- alpha-quartz SiO2 (P3221), Os on Si's site, net spin 3 μB at charge -1 and 2 μB at charge -2, in a metastable form at charge -1: r²SCAN (remark: such values missed their lab check) Franck–Condon shift d$_{FC}$ in charge state -1, from the geometry of charge state -2 1.34 eV, Huang–Rhys factor S for relaxation in charge state -1 from the geometry of charge state -2 54, effective phonon energy at charge -1, -1/-2 configuration coordinate 20 meV, Franck–Condon shift d$_{FC}$ in charge state -2, from the geometry of charge state -1 1.19 eV, Huang–Rhys factor S for relaxation in charge state -2 from the geometry of charge state -1 37, effective phonon energy at charge -2, -1/-2 configuration coordinate 25 meV
- cobalt disilicide (CoSi$_{2}$) (Fm$\bar{3}$m), (331) surface, outer planes as cut: Si/Co/Si/Si at depths of 0.0/0.3/0.6/1.2 Å: RPBE//rev-vdW-DF2 (remark: not checked against measurements) surface formation energy 1.47 J m⁻²